HSE06 ΔSCF predicts that the mean line of the regular In atoms inside the In0.5Al0.5As in a stack of pseudomorphic In0.5Al0.5As/In0.5Ga0.5As(001) (remark: one small model of the interface; the alloy is an ordered stand-in; includes this model's interface dipole) has a solid-minus-gas difference in indium 3d binding energy, taken from the top of the In0.5Ga0.5As valence band for the solid and from the vacuum level for InCl3 gas of -9.43 eV.

HSE06 ΔSCF gives the mean line of the regular In atoms inside the amorphous In3GaZn2O8 in a stack of non-crystalline Al2O3 layer over a non-crystalline In3GaZn2O8 underlayer (remark: one small model of the interface) an In 3d core-electron binding energy shift (ΔCEBE) from gas-phase InCl3 (vacuum-level reference) to the solid (amorphous In3GaZn2O8 VBM reference) of -11.09 eV.

HSE06 ΔSCF gives the mean line of the regular In atoms inside the InP in a stack of overlayer of Al2O3 on (001)-oriented InP terminated by indium atoms (remark: one small model of the interface) a solid-minus-gas difference in indium 3d binding energy, taken from the top of the InP valence band for the solid and from the vacuum level for InCl3 gas of -9.76 eV.

HSE06 ΔSCF predicts that the mean line of the regular In atoms inside the In0.5Ga0.5As in a stack of pseudomorphic In0.5Ga0.5As/InP(001) (remark: one small model of the interface; the alloy is an ordered stand-in) has a solid-minus-gas difference in indium 3d binding energy, taken from the top of the In0.5Ga0.5As valence band for the solid and from the vacuum level for InCl3 gas of -9.50 eV.

r2SCAN ΔSCF on HSE06 geometries predicts that the mean line of the regular In atoms inside the amorphous InGa3Zn2O8 in a stack of non-crystalline Al2O3 layer over a non-crystalline InGa3Zn2O8 underlayer (remark: one small model of the interface) has an In 3d core-electron binding energy shift (ΔCEBE) from gas-phase InCl3 (vacuum-level reference) to the solid (amorphous InGa3Zn2O8 VBM reference) of -10.33 eV.

r2SCAN ΔSCF on HSE06 geometries gives the mean line of the regular In atoms inside the InAs in a stack of overlayer of HfO2 on (001)-oriented InAs terminated by indium atoms (remark: one small model of the interface) a solid-minus-gas difference in indium 3d binding energy, taken from the top of the InAs valence band for the solid and from the vacuum level for InCl3 gas of -9.28 eV.

PBEsol ΔSCF on HSE06 geometries gives the mean line of the regular In atoms inside the amorphous InGaZnO4 in a stack of amorphous SiO2 on amorphous InGaZnO4 (model 2) (remark: one small model of the interface) an In 3d core-electron binding energy shift (ΔCEBE) from gas-phase InCl3 (vacuum-level reference) to the solid (amorphous InGaZnO4 VBM reference) of -9.98 eV.